{"formula": "rock-salt ZnO", "case": "(001) surface, t_film = 6.4 Å", "xc": "GGA-PBEsol", "electron affinity [eV]": 4.4, "experimental value": "ZnO (wurtzite, P63mc): electron affinity = 4.35 eV"}
{"formula": "hexagonal Co3 Fe1", "sg": "No. 187", "case": "(11-20) surface, t_film = 7.4 Å", "xc": "GGA-PBEsol", "mean distance to the nearest neighbour [Å]": 2.367, "distance between the film's outermost nuclei [Å]": 6.142, "shortest distance between two atoms [Å]": 2.346}
{"formula": "zircon-type LuVO4", "sg": "No. 141", "case": "neutral vanadium vacancy, periodic cell with 36 atoms", "xc": "GGA-PBE", "net spin moment of the cell [μB]": 5, "largest spin moment on one atom [μB]": 1.006}
{"formula": "Si3CGe2", "sg": "I-4m2", "case": "(100) surface, 3.6 Å film", "xc": "LDA", "ionization potential [eV]": 4.4}
{"formula": "orthorhombic Ir1 O2", "sg": "No. 65", "case": "neutral Ir vacancy (site 2 of 2), 24-atom simulation cell, +1% equibiaxial strain parallel to (110)", "xc": "GGA-PBEsol", "mean outward shift of the defect site's first shell of neighbours [Å]": 0.180, "largest shift of a host atom [Å]": 0.243}
{"formula": "orthorhombic Ti1 W1", "sg": "No. 65", "case": "(010) surface, t_film = 11.4 Å", "xc": "GGA-PBE", "surface energy [J/m²]": 2.4}
{"formula": "tetragonal Al4 Ga1 P5", "sg": "No. 82", "xc": "GGA-PBE", "lowest optical phonon at the zone centre (negative if imaginary) [cm⁻¹]": 133.7}
{"formula": "hexagonal H3 N1 Se6 Sr2", "sg": "No. 189", "xc": "PET-MAD-S 1.6+D3(BJ) (machine-learned potential)", "volume [Å³ per atom]": 21}
{"formula": "tetragonal Ge1 Si1", "sg": "No. 119", "case": "neutral interstitial Cu atom, Si-rich case, periodic cell with 30 atoms", "xc": "LDA", "remark": "doubtful: it includes the strain energy of another functional's geometry", "defect formation energy [eV]": 1.5}
{"formula": "hexagonal Bi2 Cd1 K2 Zn1", "sg": "No. 187", "case": "(11-20) surface, t_film = 9.6 Å", "xc": "GGA-PBE", "theoretical band gap [eV]": 0.6}
{"formula": "As5 Ge6 P1", "case": "two-dimensional (2D) nanosheet", "xc": "MACE-MPA-0+D3(BJ) (machine-learned potential)", "energy of mixing from GeP and GeAs as such sheets [meV/atom]": 1.098}
{"formula": "trigonal C2 Cs2 Pd1", "sg": "No. 164", "case": "B at the C position, site fraction 1/12", "xc": "r2SCAN+D3(BJ)", "remark": "doubtful: it includes the strain energy of another functional's geometry", "substitution energy [eV]": 1.6}
{"formula": "Y2PtZn", "sg": "P4/mmm", "case": "neutral O interstitial, 32-atom cell", "xc": "GGA-PBEsol", "density of states within about 0.4 eV of the Fermi level [states/eV per atom]": 0.593}
{"formula": "low quartz (SiO2)", "xc": "r2SCAN+D3(BJ)", "theoretical band gap [eV]": 6.5, "experimental value": "band gap = 9.0 eV (quartz, approximate)"}
{"formula": "Ga2AlPAs2", "sg": "P3m1", "xc": "PBE+D3(BJ)", "mean electron mass [electron masses]": 0.08}
{"formula": "orthorhombic O5 Ta2", "sg": "No. 59", "case": "(010) surface, t_film = 19.7 Å", "xc": "r²SCAN", "ionization potential [eV]": 5.9}
{"formula": "InAlN2", "sg": "I-42d", "case": "Pb substituting for In, 1 in 8", "xc": "r²SCAN", "lattice constant a [Å]": 4.734, "lattice constant c [Å]": 9.219, "mean distance from the doped site to its 4 nearest neighbours [Å]": 2.284, "change in volume per atom [%]": 1.526}
{"formula": "corundum-type In2O3", "sg": "No. 167", "xc": "GGA-PBE", "remark": "doubtful: it includes the strain energy of another functional's geometry", "energy of formation [eV per atom]": -1.5, "experimental value": "formation enthalpy = -1.9193 eV/atom (α, 298 K)"}
{"formula": "orthorhombic N2 Ti1 Zr3", "sg": "No. 38", "xc": "PET-MAD-S 1.6 (machine-learned potential)", "volume [Å³ per atom]": 15}
{"formula": "AlIn2P2As", "sg": "Cm", "xc": "GGA-PBE", "hole mass (harmonic mean over directions) [m_e]": 0.174, "energy of mixing from In3P2As and Al3P2As in the Cm structure [meV/atom]": 15.72}
{"formula": "N1 Sc1", "case": "(001) surface slab, around 11 Å in thickness", "xc": "GGA-PBEsol", "density of states within about 0.2 eV of the Fermi level [states/eV per atom]": 0.015}
{"formula": "hexagonal C2 Si1 Ti1", "sg": "No. 186", "case": "(10-10) surface, t_film = 11.1 Å", "xc": "GGA-PBE", "surface energy [J/m²]": 1.7}
{"formula": "tetragonal La2 Mg1 O4", "sg": "No. 139", "xc": "GGA-PBEsol", "remark": "doubtful", "hole mass (harmonic mean over directions) [m_e]": 1.731}
{"formula": "Ti5C2N3", "sg": "I4/mmm", "case": "Hf substituting for Ti (next to 2 C and 4 N), 20% Hf", "xc": "r²SCAN", "density of states within about 0.4 eV of the Fermi level [states/eV per atom]": 0.306}
{"formula": "hexagonal Fe3 Ge2", "sg": "No. 187", "xc": "LDA", "density of states within about 0.4 eV of the Fermi level [states/eV per atom]": 0.938, "spin polarisation near the Fermi level [%]": -33.24, "largest spin moment on one atom [μB]": 1.848}
{"formula": "VTaO4", "sg": "I41md", "xc": "RPBE", "remark": "doubtful: it includes the strain energy of another functional's geometry", "energy of formation [eV per atom]": -2.4}
{"formula": "C40 VSi2", "sg": "No. 181", "case": "(0001) surface, t_film = 10.6 Å", "xc": "GGA-PBE", "mean distance to the nearest neighbour [Å]": 2.495, "distance between the film's outermost nuclei [Å]": 8.621, "shortest distance between two atoms [Å]": 2.454}
{"formula": "trigonal Mo2 O8 Zr1", "sg": "No. 164", "xc": "PBE+D3(BJ)", "theoretical band gap [eV]": 3.2}
{"formula": "bcc Fe", "xc": "LDA", "density of states within about 0.2 eV of the Fermi level [states/eV per atom]": 1.028, "mean Fermi velocity [10⁵ m/s]": 4.065, "spin polarisation near the Fermi level [%]": 38.32, "largest spin moment on one atom [μB]": 2.013, "experimental value": "ordered moment = 2.18 μB (for Fe, spin moment, 3d plus 4s, neutron diffraction)"}
{"formula": "Cu4NH", "sg": "P-42m", "case": "neutral H vacancy, under +1.2% of biaxial strain in the (001) plane, 24-atom cell", "xc": "GGA-PBEsol", "theoretical gap between filled and empty levels [eV]": 0.000}
{"formula": "D023 ZrAl3", "sg": "No. 139", "case": "Ga at the Al position (site 2 of 3), dopant: Ga, 16.7%", "xc": "r²SCAN", "density of states within about 0.4 eV of the Fermi level [states/eV per atom]": 0.248}
{"formula": "B2 ZrRu", "sg": "Pm-3m", "case": "(110) surface, 13.7 Å film", "xc": "LDA", "remark": "doubtful: it includes the strain energy of another functional's geometry", "surface energy [J/m²]": 2.4}